Simulation summary

1. Mg2Ti2Cu2O (space group I4/mmm): DFT (r2SCAN) (remark: the magnetic order is undecided) highest magnetic moment on any atom 0.22 μ_B, J$_s$ 0.11 T, absolute spin polarisation at the Fermi level 12 %, energy gain of the FM state over the most stable alternative spin configuration 4 meV per magnetic atom
2. rock-salt KF(100)/cubic LaAlO$_3$(100) interface: r2SCAN+rVV10 with HSE06 band edges VBO (film − the substrate) -3.78 eV, CBO (film − the substrate) -0.253 eV
3. cubic TbHg(100) contact to cubic SrO(100): r2SCAN+rVV10 with HSE06 band edges (remark: this method failed a lab check: a barrier's change between two metals on one substrate; 4f levels left out) n-SBH 0.364 eV, p-SBH 4.41 eV
4. tetragonal Bi₂O₂Se(103) covered by rhombohedral RbLaS₂(101̄1): r2SCAN+rVV10 with HSE06 band edges VBO (film − the substrate) -0.634 eV, CBO (film − the substrate) 1.85 eV
5. amorphous ZrO$_2$ with an AlCa overlayer: DFT (r2SCAN) (remark: a learned potential made the glass) electrode work function (WF) after interface cleavage 2.83 eV, W$_{sep}$ (unrelaxed) 2.51 J/m2
6. hexagonal WN(10$\bar{1}$0) contact to cubic CaTe(100): r2SCAN+rVV10 with HSE06 band edges (remark: this method failed a lab check: a barrier's change between two metals on one substrate) n-SBH 1.70 eV, p-SBH 0.326 eV
7. rhombohedral BaNiF$_6$(10$\bar{1}$0) grown on orthorhombic GeAsSe(001): r2SCAN+rVV10 interfacial work of separation 0.231 J/m2, shortest interatomic distance across the interface 2.84 Å, interfacial dipole shift 1.36 eV
8. Fe(110) bonded to ilmenite-type MgTiO$_3$(10$\bar{1}$4): r2SCAN+rVV10 with HSE06 band edges n-SBH 1.06 eV
9. tetragonal Sc-Co-Bi compound Sc$_5$Co$_2$Bi (space group P4/mmm, no. 123): DFT (r2SCAN) modulus of rigidity 44 GPa, elastic modulus (E) 110 GPa
10. SnSe monolayer on a VN(100) electrode: r2SCAN+rVV10 with HSE06 band edges (remark: this method failed a lab check: a barrier's change between two contacts, against spectra) n-SBH 0.494 eV, p-SBH 1.05 eV
11. cubic Li$_2$S(110) grown on orthorhombic BaMgF$_4$(010): r2SCAN+rVV10 interfacial work of separation 0.932 J/m2, shortest interatomic distance across the interface 1.91 Å, interfacial dipole shift 1.27 eV
12. PdSe$_2$ monolayer on a Ti$_3$C$_2$Cl$_2$ electrode: r2SCAN+rVV10 W$_{ad}$ (unrelaxed) 0.231 J/m2, out-of-plane spacing between the 2D layer and the electrode 3.28 Å, contact work function 4.56 eV, ΔE$_{vac}$ on adding the sheet 0.0914 eV
13. zinc-blende ZnTe(110)/cubic Li$_2$Se(110) interface: r2SCAN+rVV10 with HSE06 band edges VBO (film − the substrate) 1.48 eV, CBO (film − the substrate) -0.164 eV
14. hexagonal Ta$_3$CN$_2$ (space group P$\bar{6}$2m, no. 189), partner: Cu(111), face: (0 0 1): r2SCAN+rVV10 work of adhesion to Cu(111) (r2SCAN+rVV10) 4.61 J/m2, wetting ratio W$_{ad}$/2γ with Cu(111) (r²SCAN+rVV10) 1.24
15. rutile IrO$_2$(101) grown on chalcopyrite CaGeN$_2$(101): r2SCAN+rVV10 (remark: this method failed a lab check: work of separation) interfacial work of separation 2.13 J/m2
16. cubic CdF$_2$(111)/tetragonal K$_2$HgO$_2$(001) interface: r2SCAN+rVV10 with HSE06 band edges VBO (film − the substrate) -4.32 eV, CBO (film − the substrate) -2.38 eV